Simulation summary

formula & symmetry & system & functional & remark & result & measured \\
\hline
PON & I212121 & - & r²SCAN & - & bulk modulus 58 GPa & PON (cristobalite-type, I-42d): bulk modulus = 59.8 GPa (single crystal, 298 K, fourth-order Birch-Murnaghan fit to 55 GPa, single-crystal X-ray diffraction) \\
hexagonal magnesium beryllium carbide (MgBe$_{3}$C$_{2}$) & P6$_{3}$mc & - & r2SCANh & - & V/N 8 Å³/atom & - \\
monoclinic copper chromium vanadium oxide (Cu$_{2}$CrVO$_{4}$) & P2/m & - & r²SCAN & - & average discharge voltage to a 0.05 V cutoff vs. Li metal 0.99 V; Li storage capacity down to 0.05 V 820 mAh/g; volume expansion on discharge to 0.05 V vs. Li metal 84 % & - \\
HfMnSn2 & P-3m1 & - & r²SCAN & - & E$_{form}$ -0.1 eV/atom & - \\
rhombohedral chromium diboride & R$\bar{3}$m & - & r²SCAN & - & E$_{form}$ -0.3 eV/atom & CrB2 (C32, hexagonal, P6/mmm): formation enthalpy = -31 kcal/mol, or -0.448 eV/atom \\
tetragonal tantalum osmium carbide (TaOsC) & P4/nmm & (001) slab & r²SCAN & - & work function 2.9 eV & - \\
Ba4Mn2Ti2O11 & P42/mmc & - & r²SCAN & the magnetic order is undecided & largest site-resolved magnetic moment 3.27 μ_B; magnetization 0.00 T; energy change from FM to the most stable non-FM ordering -9 meV per magnetic atom & - \\
monoclinic gadolinium palladium oxide (Gd$_{4}$PdO$_{7}$) & C2/m & - & r²SCAN & - & shear modulus G 57 GPa; elastic modulus (E) 151 GPa & - \\
monoclinic AlF$_{8}$Sb & C2/c & - & r²SCAN & - & volumetric mass density 3.26 g cm⁻³; decomposition energy (negative if stable) 38 meV per atom; energy of cohesion 4.27 eV/atom & - \\
monoclinic lanthanum copper titanium oxide (La$_{2}$CuTiO$_{6}$) & C2/c & - & HSE & - & V/N 12 Å³/atom & - \\
Ba2MgC6O6N6 & R-3 & (0001) surface & r²SCAN & - & surface formation energy 0.4 J/m² & - \\
hexagonal WOs intermetallic & P$\bar{6}$m2 & - & r²SCAN & - & volumetric mass density 20.78 g cm⁻³; energy of cohesion 7.91 eV/atom; DOS at the Fermi level 0.702 per eV per atom & - \\
orthorhombic vanadium tungsten nitride (VWN$_{3}$) & P2$_{1}$2$_{1}$2 & - & r²SCAN & the magnetic order is undecided & largest site-resolved magnetic moment 0.38 μ_B; magnetization 0.16 T; absolute value of the spin polarization at E$_{F}$ 43 %; energy change from FM to the most stable non-FM ordering 3.1 meV per magnetic atom & - \\
Al2O2(CO3) & C2/c & - & r2SCAN+rVV10 & - & E$_{form}$ -2.6 eV/atom & - \\
tetragonal actinium nickel manganese oxide (Ac$_{4}$NiMn$_{3}$O$_{12}$) & P4/mnc & - & r2SCAN+U & - & largest site-resolved magnetic moment 3.25 μ_B; magnetization 0.61 T; absolute value of the spin polarization at E$_{F}$ 100 %; energy change from FM to the most stable non-FM ordering 72 meV per magnetic atom & - \\
monoclinic FO$_{4}$Sr$_{2}$V & P2$_{1}$/c & - & r2SCAN+rVV10 & - & volumetric mass density 4.36 g cm⁻³; decomposition energy (negative if stable) 12 meV per atom; energy of cohesion 6.02 eV/atom & - \\
monoclinic sodium gold hafnium oxide (NaAuHfO$_{3}$) & C2/c & - & r²SCAN & - & volumetric mass density 8.55 g cm⁻³; decomposition energy (negative if stable) 81 meV per atom; energy of cohesion 5.57 eV/atom & - \\
triclinic gallium zirconium molybdenum nitride (GaZr$_{2}$MoN$_{5}$) & P1 & - & r²SCAN & - & V/N 12 Å³/atom & - \\
tetragonal bismuth manganese oxide (BiMnO$_{4}$) & I4$_{1}$/amd & - & r²SCAN & - & E$_{form}$ -1.5 eV/atom & - \\
orthorhombic lanthanum vanadium germanide (La$_{2}$V$_{2}$Ge$_{3}$) & Cmmm & - & r²SCAN & - & volumetric mass density 6.49 g cm⁻³; decomposition energy (negative if stable) 337 meV per atom; energy of cohesion 4.50 eV/atom; DOS at the Fermi level 0.44 per eV per atom & - \\
tetragonal bismuth oxide fluoride & I$\bar{4}$ & - & r²SCAN & - & volumetric mass density 7.12 g cm⁻³; decomposition energy (negative if stable) 131 meV per atom & BiOF (zavaritskite, P4/nmm): density = 9 g/cm³ (synthetic) \\
cubic Mn$_{2}$NbAl intermetallic & Fm$\bar{3}$m & (110) slab & GGA-PBEsol & - & work function 4.7 eV & - \\
MoCrP2 & P-6m2 & no spin & r²SCAN & - & shear modulus G 142 GPa; elastic modulus (E) 349 GPa & - \\
tetragonal barium technetium oxide (Ba$_{3}$Tc$_{2}$O$_{7}$) & I4/mmm & (001) slab & r²SCAN & - & surface formation energy 0.5 J/m² & - \\